{"formula": "Sr adatom on a free-standing 1T-SnS2 monolayer with a nearest-neighbour S divacancy across the layer, one vacancy in the top and one in the bottom face", "case": "as-landed position, N_sheet = 46 with PBC", "xc": "HSE06+rVV10 on r2SCAN+rVV10 geometries", "highest filled level relative to the vacuum (on the atom's side) [eV]": -4.85, "lowest empty level relative to the vacuum (on the atom's side) [eV]": -3.44}
{"formula": "Si(100)-(2×1), with one H on each dimer atom", "case": "band of the rock of CH3 bonded to Si (mixed with the antisymmetric Si-C stretch of CH3 bonded to Si; the 3rd highest in wavenumber of 3 such; 3 modes per cell) at the reacting site after the step Si-H* + SiMe3Cl → Si-SiMe3* + HCl, 1.2 nm² cell", "xc": "r2SCAN+rVV10", "remark": "the product may have lower forms", "harmonic wavenumber of the band's lowest mode [cm-1]": 671, "harmonic wavenumber of the band's highest mode [cm-1]": 694}
{"formula": "W(110)–amorphous HfO2–W(110) junction with O added at an areal density of 6.2 nm⁻²", "case": "W atom (bonded to 2 O at 2.04 to 2.09 Å and 8 W at 2.64 to 3.26 Å; in the electrode's outer plane) in a stack", "xc": "PBEsol ΔSCF on r2SCAN geometries", "remark": "atoms' shifts narrowly missed their lab check; one small model of the interface; the stack has a lower, rebuilt form", "core-level W 4f7/2 binding energy (from the Fermi level, calibrated to one measured line) [eV]": 31.47, "core-level W 4f binding-energy shift (relative to the mean line inside the electrode) [eV]": 0.35, "initial-state part of the W 4f shift (relative to the mean line inside the electrode) [eV]": 0.53, "final-state (screening) part of the W 4f shift (relative to the mean line inside the electrode) [eV]": -0.18}
{"formula": "α-quartz SiO2(0001) with 9.7 OH per nm², all in geminal Si(OH)2 pairs", "case": "etch step (*O)2Si(OH)2 + HF(g) → (*O)2SiF(OH) + H2O(g) (HF replacing OH, with a neighbouring group of the surface as the proton's relay), periodic surface cell, 1.44 nm² in area", "xc": "r2SCAN+rVV10", "zero-point correction to the activation barrier (from the adsorbed state) [eV]": -0.05, "zero-point correction to the transition-state energy (relative to the separated reactants) [eV]": 0.03, "zero-point correction to the adsorption energy before reaction [eV]": 0.08, "zero-point correction to the reaction energy (from the separated reactants to the separated products) [eV]": 0.00}
{"formula": "Ca2Ag7", "sg": "Cmcm", "case": "after r2SCAN structural relaxation, unit cell with b < a < c", "xc": "PBEsol + Boltzmann transport with a constant relaxation time", "remark": "the same calculation in r2SCAN missed its lab check on Hall coefficients for a constant mean free path", "ordinary weak-field Hall coefficient at 295 K (negative if electron-like) (field along a) [×10⁻¹⁰ m³/C]": 3.35, "ordinary weak-field Hall coefficient at 295 K (negative if electron-like) (field along b) [×10⁻¹⁰ m³/C]": 1.28, "ordinary weak-field Hall coefficient at 295 K (negative if electron-like) (field along c) [×10⁻¹⁰ m³/C]": 4.57, "ordinary weak-field Hall coefficient at 295 K (negative if electron-like) (averaged over directions) [×10⁻¹⁰ m³/C]": 3.07}
{"formula": "TiNF* dissociation into TiF* and N* on the N/Ti-terminated TiN(100) surface", "xc": "harmonic transition-state theory on optB88-vdW//rev-vdW-DF2", "remark": "the same calculation in rev-vdW-DF2 missed its lab check on barriers", "log10 of the forward rate constant in s⁻¹ (200 °C)": -20.8, "log10 of the forward rate constant in s⁻¹ (300 °C)": -15.0, "log10 of the forward rate constant in s⁻¹ (400 °C)": -10.9, "log10 of the backward rate constant in s⁻¹ (300 °C, per site at unit coverages)": 11.0}
{"formula": "wurtzite-structure (B4) CoO(0001) with 5.7 bridging OH per nm², standing in for the native oxide of cobalt", "case": "reaction [C4H9S]* + HfCl4 → Cl* + [C4H9S]HfCl3 at a full inhibitor layer of butanethiol (bound by BuSH + OH* → C4H9S* + H2O; 5.7 per nm²), less one molecule per cell,, 1.40 nm² of surface per supercell", "xc": "r2SCAN+rVV10", "remark": "not checked against measurements", "reaction energy (from the separated reactants to the separated products) [eV]": 1.08}
{"formula": "adsorbed H atom on O-precovered Rh(111), O precoverage 7.9 × 10¹⁴ cm⁻²", "case": "slab area 1.01 × 10⁻¹⁴ cm² per cell", "xc": "optB88-vdW//rev-vdW-DF2", "remark": "the same calculation in rev-vdW-DF2 missed its lab check on clean surfaces; the search may have missed a lower arrangement of the layer", "formation energy (against H2(g)) [eV]": -0.13, "change in adsorption energy from the clean surface (positive if weaker) [eV]": 0.33}
{"formula": "WCl5(ads) → WCl4(ads) + Cl(ads) on tetragonal WSi2(112) (Si termination, Si precoverage 14.5 nm⁻²)", "case": "slab area 1.24 × 10⁻¹⁴ cm² per cell", "xc": "rev-vdW-DF2", "remark": "this method missed its lab check on clean surfaces' barriers; the search may have missed a lower arrangement of the layer", "activation barrier from the adsorbed reactant [eV]": 0.20, "energy of the transition state relative to the gas-phase reactant [eV]": -2.65, "energy of the transition state less that on the clean surface, both relative to the gas [eV]": 0.15}
{"formula": "low-density a-InGaZnO4 (ρ = 5.53 g/cm³)", "case": "Zn atom (bonded to 4 O at 1.90 to 2.07 Å), pristine, quenched model 6", "xc": "r2SCAN with semicore states", "remark": "such values missed their lab check; a learned potential made the glass", "quadrupole coupling C_Q of ⁶⁷Zn [MHz]": -27.3}
{"formula": "gas-phase reaction Fe(CO)4(SMe2) → Fe(CO)4 + Me2S", "xc": "ωB97M-V//PBE0-D3(BJ)", "remark": "this method missed its lab check; unsure, as CCSD(T) disagrees; a ground state's spin is unsure", "bond dissociation enthalpy at 298 K [kJ/mol]": 106.0, "Gibbs energy of reaction at 298 K and 1 bar [kJ/mol]": 48, "Gibbs energy of reaction at 500 K and 1 bar [kJ/mol]": 8, "Gibbs energy of reaction at 700 K and 1 bar [kJ/mol]": -32}
{"formula": "amorphous In-Ga-Zn oxide (In:Ga:Zn = 1:4:1)", "case": "O atom (bonded to 2 In and 1 Ga; 2.82 Å from the defect) at an O vacancy holding one H (charge +1; as H on metal; the missing O was bonded to 1 In and 2 Ga; nearest metals Ga at 1.7 Å, Ga at 1.9 Å, In at 2.2 Å, Ga at 3.4 Å and In at 3.4 Å)", "xc": "r²SCAN", "remark": "not checked against measurements; a learned potential made the glass; without the cell's charged background, about 0.2 eV higher per unit of positive charge; with the core hole its sign may differ", "initial-state O 1s binding-energy shift (relative to its element's mean in the defect-free film) [eV]": 0.16, "initial-state O 1s binding-energy shift (relative to the same atom without the defect) [eV]": 0.49}
{"formula": "Pca2₁ ZrO2 with Ca on 3.12% and Mo on 3.12% of the cation sites", "case": "zero stress, one Zr30CaMoO64 special quasirandom structure (SQS)", "xc": "LDA", "remark": "not checked against measurements", "mean optical permittivity": 5.61}
{"formula": "amorphous mixed oxide of indium, gallium and zinc in the atomic proportions 3:1:2", "case": "O atom (bonded to 1 In, 1 Ga and 1 Zn; 3.65 Å from the defect) at interstitial H (charge -1; as a hydroxyl; nearest metals Zn at 2.3 Å, Ga at 2.4 Å, Zn at 2.7 Å, In at 2.8 Å and Ga at 2.8 Å)", "xc": "r²SCAN", "remark": "such values missed their lab check; a learned potential made the glass; it may ionize in a larger cell; metals trap two of the electrons, and in HSE06 such forms are almost never as stable as charge +1; includes a lasting rearrangement of the glass; the sign means little, as η is near 1", "quadrupole coupling C_Q of ¹⁷O [MHz]": -3.48, "field-gradient asymmetry η": 0.96}
{"formula": "(311)-twin boundary in MnP-prototype NiSi", "xc": "GGA-PBEsol", "remark": "not checked against measurements", "grain boundary energy [J/m²]": 1.056}
{"formula": "heavily In-doped 4H-SiC (P6_3mc) with 2.78% substitution on the C sublattice (1.3×10²¹ cm⁻³)", "case": "periodic neutral impurity centers of 3m symmetry, hexagonal site with a first shell of 4 Si, pristine r2SCAN lattice vectors, non-SOC calculation", "xc": "LAK on r2SCAN geometries", "remark": "not checked against measurements; another form is close in energy, and other methods may prefer it", "calculated mean energy of the second-lowest majority-spin impurity band in the gap (above the valence band edge) [eV]": 1.46, "calculated bottom of the second-lowest majority-spin impurity band in the gap (above the valence band edge) [eV]": 1.31, "calculated top of the second-lowest majority-spin impurity band in the gap (above the valence band edge) [eV]": 2.07, "filling of the second-lowest majority-spin impurity band in the gap [%]": 100, "share on In of the second-lowest majority-spin impurity band in the gap [%]": 31, "share on In's neighbors of the second-lowest majority-spin impurity band in the gap [%]": 26}